Calculations on O on Ru(0001) under +9% strain with r²SCAN (VASP, free layers: 2, layers: 4) yield an energy of adsorption of oxygen at 1/4 ML surface coverage of -3.48 eV and an O–surface stretching frequency at 1/4 ML of 394 cm^-1.
With kinetic Monte Carlo on r²SCAN (VASP), we obtain for O/W(110) after exposure to 3 L of O₂ at 300 K a Θ(O) of 0.089 ML.
With LDA (SIESTA, on a learned potential's structure, single-ζ), we obtain for a Σ9(221) grain boundary in Cu with O at interstitial site 1 and S at the tight substitutional site a specific resistance of 1.345 fΩ m².
With HSE06 (VASP, on a learned potential's structure), we obtain for a jump of oxygen across the O-Si(IV)-O unit at site 60 (Si-O-Si angles of 131° and 129°) in model C of amorphous SiO₂ an E_f (relative to the atom in c-Si) of 4.35 eV and a migration barrier Em of 2.96 eV.
Calculations on a (10-13) grain boundary in Ru, second form, with S in hole 1 and S for its tight atom with r²SCAN (CP2K, on a learned potential's structure) yield a specific resistance of 0.8041 fΩ m².
With PET-MAD (a learned potential, unrelaxed), we obtain for Sb substituting for Ge in the amorphous Ti₀.₅₀(Si,Ge)0.50 contact film on Si₀.₅Ge₀.₅ (site 20 with 7 Ti, 1 Ge and 1 Si neighbors, wide sample 6) an E_seg (bulk → site) of -0.223 eV.
Calculations on adsorbed oxygen on a single-layer Mo skin on Pt(111) with PET-MAD (a learned potential) yield an energy of adsorption of oxygen at 1/4 ML surface coverage of -5.23 eV, a differential O adsorption energy from 1/4 to 1/2 ML of -5.38 eV, an oxygen adsorption energy for the coverage step from 1/2 to 1 ML of -4.72 eV and an O–surface stretching frequency at 1/4 ML of 491 cm^-1.
With PET-MAD (a learned potential), we obtain for Σ9(221) Ir GB + Si_Ir (loose site) a segregation energy normalized by the number of defects of -0.898 eV, a GB energy of 0.519 J m⁻² and an excess volume ΔV/A of 0.788 Å.
With PET-MAD (a learned potential), we obtain for O on Tc(0001) under -3% strain an energy of adsorption of oxygen at 1/4 ML surface coverage of -4.46 eV, a differential O adsorption energy from 1/4 to 1/2 ML of -4.27 eV, an oxygen adsorption energy for the coverage step from 1/2 to 1 ML of -3.88 eV and an O–surface stretching frequency at 1/4 ML of 525 cm^-1.
Calculations on Ga_Ge on the film side of the a-Ti₀.₃₃(Si,Ge)0.67/Si₀.₅Ge₀.₅ contact (sample 3, site 6, neighbors: 3 Ti + 1 Ge + 2 Si) with DFT (r2SCAN) yield a ΔV on dopant incorporation of -0.616 Å3, an energy remaining after the dopant is removed of 0.0011 eV and a residual volume change after dopant removal (absolute value) of 0.15 Å3.
Calculations on a (11-23) grain boundary in ruthenium doped interstitially with boron at position 1 with DFT (r2SCAN) yield a segregation energy normalized by the number of defects of -2.26 eV, a GB energy of 0.557 J m⁻², an excess volume ΔV/A of 0.447 Å and a specific resistance of 0.6893 fΩ m².
With CCSD(T) at the basis limit, we obtain for H(H₃C)₂Si–OSiF₃ a Si-O bond energy of 6.322 eV and an energy change on reaction with one fluorine atom of -0.542 eV.